NaPoRb (P4/nmm) by HSE06 → ρ 4.356 g/cc, average nearest-neighbor distance 3.424 Å, unit cell dimension a 5.298 Å, cell length c 8.622 Å, average nearest-neighbor distance at the 9-coordinate Rb site 3.925 Å
Au3GaMn (P21/m), spins alternating (010) planes by PBEsol → ρ 14.79 g/cc, average nearest-neighbor distance 2.735 Å